Simulation summary

Task: estimate the r2SCAN with HSE06 band edges result for Mg vacancy in Mg2Ge3O8 (C2/m) (in the growth that favours it most).
Answer: defect formation energy at the valence band maximum (q = +4) 2.28 eV and defect formation energy at the valence band maximum (q = +2) 2.67 eV

Q: What does r2SCAN with HSE06 band edges give for the Nb_{Th} defect in Rb4ThMo4O16 (C2/c, No. 15) (growth conditions giving the lowest defect formation energy) (remark: further charges may be stable)?
A: The defect formation energy at the valence band maximum (q = +1) is -2.00 eV, the defect formation energy at the valence band maximum (q = 0) is 1.68 eV, the defect formation energy at the valence band maximum (q = -1) is 6.06 eV and the defect formation energy at the valence band maximum (q = -2) is 11.17 eV.

Task: estimate the r2SCAN with HSE06 band edges result for a Ho-on-Na substitution in O3-NaRhO2 (growth conditions giving the lowest defect formation energy) (remark: further charges may be stable).
Answer: defect formation energy at the valence band maximum (q = +2) -0.46 eV

Task: estimate the r2SCAN with HSE06 band edges result for interstitial O in TiO2(B) (C2/m) (in the growth that favours it most).
Answer: defect formation energy at the valence band maximum (q = +3) -1.54 eV

Q: What does r2SCAN with HSE06 band edges give for the Cl_{O} defect in hexagonal perovskite BaNiO3 (growth conditions giving the lowest defect formation energy) (remark: further charges may be stable)?
A: The defect formation energy at the valence band maximum (q = +1) is 0.15 eV.

Q: What does r2SCAN with HSE06 band edges give for the N_{O} defect in Sr3CaO4 (Cmmm, No. 65) (Wyck. 4h, x/a = 0.26, y/b = 0, z/c = 0.5, allowed chemical potentials that minimize the defect's E_f)?
A: The defect formation energy at the valence band maximum (q = 0) is 1.10 eV.

Q: What does r2SCAN with HSE06 band edges give for the Pr_{Ba} defect in BaSiO3 (R-3m, No. 166) (growth environment most conducive to this defect, lattice site 6c (0, 0, 0.21)) (remark: further charges may be stable)?
A: The defect formation energy at the valence band maximum (q = +1) is -3.10 eV.

Q: What does r2SCAN with HSE06 band edges give for the Sb_{Nb} defect in NbSbO4 (Pna21, No. 33) (growth conditions giving the lowest defect formation energy) (remark: further charges may be stable)?
A: The defect formation energy at the valence band maximum (q = 0) is 0.10 eV.

Task: estimate the r2SCAN+rVV10 with HSE06 band edges result for the Mn_{Sn} defect in Ba13Sn8Si6As22 (I-42m, No. 121) (growth conditions giving the lowest defect formation energy).
Answer: defect formation energy at the valence band maximum (q = 0) 1.07 eV

Task: estimate the r2SCAN with HSE06 band edges result for the v_{O} defect in Zr3O3N2 (Cmcm, No. 63) (8f position, fractional coordinates 0, 0.04, 0.12, synthesis conditions most favouring the defect) (remark: further charges may be stable).
Answer: defect formation energy at the valence band maximum (q = +1) -0.49 eV

Task: estimate the r2SCAN+rVV10 with HSE06 band edges result for Sn on Te's site in Te2SO7 (Pmn21) (in the growth that favours it most) (remark: further charges may be stable; The perfect crystal gains by a distortion that a defect or a carrier set off in another calculation, so it is probably unstable at 0 K, and these numbers are for the undistorted form).
Answer: defect formation energy at the valence band maximum (q = 0) 0.50 eV

Task: estimate the r2SCAN with HSE06 band edges result for the O_{i} defect in Sr2Zr3O8 (C2/m, No. 12) (growth conditions giving the lowest defect formation energy) (remark: further charges may be stable).
Answer: defect formation energy at the valence band maximum (q = +3) -0.57 eV, defect formation energy at the valence band maximum (q = +2) -0.12 eV and defect formation energy at the valence band maximum (q = +1) 0.70 eV

Q: What does r2SCAN with HSE06 band edges give for the Cr_{Nb} defect in monoclinic LaNbO4 (growth conditions giving the lowest defect formation energy)?
A: The defect formation energy at the valence band maximum (q = +1) is -2.15 eV, the defect formation energy at the valence band maximum (q = 0) is 0.37 eV, the defect formation energy at the valence band maximum (q = -1) is 3.35 eV, the defect formation energy at the valence band maximum (q = -2) is 7.49 eV and the defect formation energy at the valence band maximum (q = -3) is 13.00 eV.

Q: What does r2SCAN with HSE06 band edges give for the F_{O} defect in BaNb2O4 (Pbcm, No. 57) (Wyckoff position 4d (0.49, 0.85, 0.25), growth conditions most favorable for the defect)?
A: The defect formation energy at the valence band maximum (q = +1) is 1.46 eV.

Q: What does r2SCAN+rVV10 with HSE06 band edges give for the Cs_{i} defect in CsAgO (I4/mmm, No. 139) (growth conditions giving the lowest defect formation energy)?
A: The defect formation energy at the valence band maximum (q = +1) is -0.31 eV.

Q: What does r2SCAN with HSE06 band edges give for the v_{O} defect in MgCd3O4 (P-43m, No. 215) (growth conditions giving the lowest defect formation energy) (remark: further charges may be stable)?
A: The defect formation energy at the valence band maximum (q = 0) is 0.50 eV.

Q: What does r2SCAN with HSE06 band edges give for the N_{i} defect in beta-Ca3Al2N4 (growth conditions giving the lowest defect formation energy)?
A: The defect formation energy at the valence band maximum (q = +1) is 1.62 eV.

Task: estimate the r2SCAN with HSE06 band edges result for the Pt_{Pd} defect in MgPd2PtO6 (Cmmm, No. 65) (μ_i fixed by the host's decomposition phases) (remark: further charges may be stable).
Answer: defect formation energy at the valence band maximum (q = 0) 0.06 eV

Task: estimate the r2SCAN with HSE06 band edges result for interstitial Ba in BaTiO3 (C2221) (in the growth that favours it most).
Answer: defect formation energy at the valence band maximum (q = +2) 0.26 eV and defect formation energy at the valence band maximum (q = +1) 3.40 eV

Task: estimate the r2SCAN with HSE06 band edges result for the Co_{Bi} defect in BaBiSbO6 (P-31c, No. 163) (μ_i fixed by the host's decomposition phases) (remark: further charges may be stable).
Answer: defect formation energy at the valence band maximum (q = +2) 0.67 eV and defect formation energy at the valence band maximum (q = +1) 0.30 eV

Q: What does r2SCAN with HSE06 band edges give for interstitial Mn in AgMnO4 (P21/c) (in equilibrium with the phases into which the crystal would decompose)?
A: The defect formation energy at the valence band maximum (q = +2) is 1.00 eV, the defect formation energy at the valence band maximum (q = +1) is 1.61 eV, the defect formation energy at the valence band maximum (q = 0) is 2.58 eV and the defect formation energy at the valence band maximum (q = -1) is 4.57 eV.

Task: estimate the r2SCAN with HSE06 band edges result for the Cr_{Sr} defect in tausonite (SrTiO3) (growth conditions giving the lowest defect formation energy) (remark: The perfect crystal gains by a distortion that a defect or a carrier set off in another calculation, so it is probably unstable at 0 K, and these numbers are for the undistorted form).
Answer: defect formation energy at the valence band maximum (q = +2) -2.73 eV, defect formation energy at the valence band maximum (q = +1) -1.61 eV and defect formation energy at the valence band maximum (q = 0) 1.51 eV

Q: What does r2SCAN with HSE06 band edges give for interstitial Ta in Na2Ta4O11 (R-3c) (in the growth that favours it most) (remark: further charges may be stable)?
A: The defect formation energy at the valence band maximum (q = +1) is 0.59 eV.

Q: What does r2SCAN with HSE06 band edges give for Ti on Nb's site in CuNbO3 (P21/c) (in the growth that favours it most) (remark: further charges may be stable)?
A: The defect formation energy at the valence band maximum (q = 0) is 0.10 eV and the defect formation energy at the valence band maximum (q = -1) is 1.04 eV.

Q: What does r2SCAN with HSE06 band edges give for the Nb_{Ti} defect in MgAl2TiO6 (R3, No. 146) (growth conditions giving the lowest defect formation energy) (remark: further charges may be stable)?
A: The defect formation energy at the valence band maximum (q = +1) is -3.13 eV and the defect formation energy at the valence band maximum (q = 0) is 1.30 eV.

Task: estimate the r2SCAN with HSE06 band edges result for the W_{Nb} defect in RbNbO3 (P4mm, No. 99) (growth conditions giving the lowest defect formation energy) (remark: further charges may be stable).
Answer: defect formation energy at the valence band maximum (q = +1) -2.23 eV and defect formation energy at the valence band maximum (q = 0) 0.82 eV

Task: estimate the r2SCAN with HSE06 band edges result for Ga on Nb's site in Sr2GaNbO6 (I4/m) (in the growth that favours it most).
Answer: defect formation energy at the valence band maximum (q = -1) 3.73 eV and defect formation energy at the valence band maximum (q = -2) 4.90 eV

Task: estimate the r2SCAN with HSE06 band edges result for the O_{i} defect in RbYO2 (R-3m, No. 166) (growth conditions giving the lowest defect formation energy) (remark: further charges may be stable).
Answer: defect formation energy at the valence band maximum (q = +2) 1.37 eV and defect formation energy at the valence band maximum (q = +1) 1.07 eV

Task: estimate the r2SCAN with HSE06 band edges result for the Nb_{Ti} defect in ZnTi(BO3)2 (P21/c, No. 14) (growth conditions giving the lowest defect formation energy) (remark: further charges may be stable).
Answer: defect formation energy at the valence band maximum (q = +1) -3.04 eV, defect formation energy at the valence band maximum (q = 0) 0.47 eV and defect formation energy at the valence band maximum (q = -1) 5.82 eV

Task: estimate the r2SCAN with HSE06 band edges result for Ba on Bi's site in Ba2Bi2O7 (Imma) (site 4d at 0.25 0.25 0.75, in equilibrium with the phases into which the crystal would decompose).
Answer: defect formation energy at the valence band maximum (q = -2) 6.76 eV and defect formation energy at the valence band maximum (q = -3) 8.34 eV

Task: estimate the r2SCAN with HSE06 band edges result for the Si_{V} defect in GaVO4 (C2/m, No. 12) (growth conditions giving the lowest defect formation energy).
Answer: defect formation energy at the valence band maximum (q = 0) 2.86 eV and defect formation energy at the valence band maximum (q = -1) 4.17 eV

Q: What does r2SCAN with HSE06 band edges give for interstitial In in bixbyite In2O3 (Ia-3) (in the growth that favours it most) (remark: further charges may be stable)?
A: The defect formation energy at the valence band maximum (q = +2) is -1.67 eV.